DFT results

Within HSE06 on r2SCAN geometries, Zn2SnO4 (P4122) with Sb on 6.25% of the Zn sites (1.5×10²¹ cm⁻³) (periodic array of neutral dopants, site beside 4 O, at the undoped r2SCAN lattice, site symmetry 2, no spin-orbit coupling) (remark: not checked against measurements) is found to have a calculated centroid of the Sb s-derived gap state above the VBM of 1.44 eV, a calculated antimony s gap-level bottom, from the VBM of 1.33 eV, a calculated maximum energy of the Sb s-like band in the gap above the valence band edge of 1.50 eV, a fractional occupation of the Sb s level in the band gap of 100 % and a Sb share of the in-gap Sb s level of 30 %.